Calculated properties

- α-cristobalite SiO2(101) with 4.9 single silanols per nm², band of the Si-O stretch of OH bonded to Hf and Si (one mode per cell) at the reacting site before the step O-HfCl3* + MeNH2 → O-HfCl2(NHMe)* + HCl (earlier: HfCl4 binds at O-H and loses Cl as HCl), 1.6 nm² cell: rev-vdW-DF2 (remark: such values missed their lab check in r2SCAN+rVV10; less sure, as it couples to atoms that were held) ω_harm 799 cm⁻¹